* ordered In1.5Al0.5O3 (#146), shear strain of +5.4% between the [1-100] and [0001] directions: DFT-PBE strain-induced change in total energy 7.063 meV atom⁻¹, τ_shear 3.450 GPa